Computed values

1. Zr$_4$GeC$_2$As, film with its surfaces parallel to the (11$\bar{2}$0) planes, about 8 Å thick, with Ti for the outermost Zr: HSE06 hybrid DFT net moment 0.1 μB/atom
2. Ba$_2$GeO$_2$Te$_2$ in P2$_1$/m, #11: mTASK calculated smallest direct gap 1.674 eV
3. Mo$_3$Rh$_5$ in Amm2, #38: HSE06 hybrid DFT density of states within about 0.4 eV of the Fermi level 0.547 states/eV per atom
4. AgNbO$_3$ in P2$_1$/c, #14: r2SCAN meta-GGA energy of formation -2.1 eV/atom
5. CaZnIn$_5$ in P4/mmm, #123, Pb on the In site ($\mathrm{Pb_{In}}$) (12-fold site), 1 in 20: r2SCAN meta-GGA lattice constant a 4.804 Å, lattice constant c 7.610 Å, mean distance from the doped site to its 12 nearest neighbours 3.364 Å, change in volume per atom 0.771 %
6. (001) Rh$_4$InSn$_6$ surface in I$\bar{4}$2m, #121, 14.5 Å film: r2SCAN meta-GGA mean distance to the nearest neighbour 2.626 Å, distance between the film's outermost nuclei 13.63 Å, shortest distance between two atoms 2.529 Å
7. Ta5Ti3C8 in R3m, Nb substituting for Ta (site 3 of 5), 6.67% Nb: r2SCAN meta-GGA density of states within about 0.4 eV of the Fermi level 0.277 states/eV per atom
8. La$_4$In$_3$ in R$\bar{3}$, #148: r2SCAN+SOC (remark: doubtful: it includes the strain energy of another functional's geometry) energy of formation -0.6 eV/atom
9. HfFeIr2Co2Ga2 in P-4m2, neutral Hf-on-Ir antisite, 32-atom cell: DFT (PBEsol) mean outward shift of the defect site's first shell of neighbours 0.040 Å, largest shift of a host atom 0.178 Å
10. (100) NiAl$_2$ surface in C2/m, #12, 19.2 Å film: DFT-LDA work function 4.6 eV
11. Rb2Na2MgCd3Bi4 in Fmm2: PET-MAD-S 1.6 (machine-learned potential) energy of formation -0.4 eV/atom
12. (0001) Mn$_3$N$_2$ surface in R$\bar{3}$c, #167, 6.8 Å film: AM05 net moment 1.0 μB/atom